Ti3PO2 (Cmcm)
functional: DFT-PBE
density: 4.82 g/cm³
energy above competing phases: 135 meV/atom
cohesive energy: 6.25 eV/atom
states at Fermi level: 0.65 per eV per atom